Computed values

Within r²SCAN, BaTh2NpN5 in Immm is found to have a modulus of the Np atomic spin moment with SO coupling of 1.51 μ_B.